Crystal	Case	Method	Remark	Ionization potential (IP) [eV]
As2S3	sheet, -1% uniaxial strain in its plane, at right angles to a shortest lattice vector	PBE+D3(BJ)	-	5.56
GaIn$_{3}$SSe$_{3}$	ultrathin sheet, biaxial in-plane strain ε = -0.75%	DFT (LDA)	doubtful	6.18
bismuth(III) iodide (BiI$_{3}$)	ultrathin sheet	DFT-PBE	-	6.60
Se$_{5}$Sn$_{3}$Te	ultrathin sheet	DFT-PBEsol	doubtful	5.23
ZrSe2	sheet	HSE06@PBE	-	6.82
tungsten(IV) telluride (WTe$_{2}$)	ultrathin sheet	HSE06@PBE	-	4.78
indium(II) selenide (InSe)	ultrathin sheet	DFT-PBEsol	-	6.01
GaS	sheet	HSEsol	-	6.87
Ge2Bi3SbTe8	sheet, -1.5% biaxial strain in its plane	DFT-r2SCAN	-	5.08
lead monotelluride (PbTe)	ultrathin sheet	DFT (LDA)	-	4.59
Ga4Te2SeS	nanosheet, biaxial strain ε∥ = +2.4%	HSE06@PBE	doubtful	5.78
Al$_{2}$BN$_{3}$	ultrathin sheet, biaxial in-plane strain ε = +2%	HSE06@PBE	-	6.19
AsBrW	ultrathin sheet	BLYP	doubtful	5.45
Mo2S3Se	sheet, +1.5% uniaxial strain along a shortest lattice vector, other dimensions held	DFT-r2SCAN	doubtful	5.69
GaIn$_{5}$Se$_{6}$	ultrathin sheet, biaxial in-plane strain ε = +1%	PBE+rVV10L	doubtful	5.87
ClLiO$_{4}$	ultrathin sheet	DFT-PBEsol	-	7.96
InS	sheet	HSE06@PBE	-	6.19
InScSe$_{2}$Te	ultrathin sheet	DFT-r2SCAN	doubtful	5.30
stannic sulfide (SnS$_{2}$)	ultrathin sheet, biaxial in-plane strain ε = +0.75%	DFT-PBEsol	-	6.87
BiSbSe$_{2}$Te	ultrathin sheet	DFT-PBE	-	5.65
CaCl$_{4}$Mg	ultrathin sheet	DFT-HSE06	-	9.15
Bi$_{2}$PbTe$_{4}$	ultrathin sheet	DFT-PBEsol	-	5.40
Hf$_{2}$Se$_{6}$Zr	ultrathin sheet, biaxial in-plane strain ε = +1.5%	DFT-PBEsol	-	5.63
NbReS$_{6}$W	ultrathin sheet	DFT (LDA)	-	5.98
BiSbTe$_{3}$	ultrathin sheet	DFT-PBE	-	5.20
BiSbSe3	sheet	DFT-PBEsol	-	5.67
GeSb2Se2Te2	sheet, -0.75% uniaxial strain along a shortest lattice vector	rVV10	doubtful	5.95
HfS2	sheet, +1% uniaxial strain along a shortest lattice vector	DFT-PBEsol	-	6.43
antimony(III) sulfide (Sb$_{2}$S$_{3}$)	ultrathin sheet, biaxial in-plane strain ε = +1%	DFT-HSE06	-	6.20
Cu$_{2}$Ga$_{2}$SSe$_{3}$	ultrathin sheet	DFT-PBE	doubtful	5.20
manganese dichloride (MnCl$_{2}$)	ultrathin sheet	DFT-PBE	-	6.37
FNPbSn	ultrathin sheet, biaxial in-plane strain ε = -2.4%	DFT-PBE	doubtful	5.20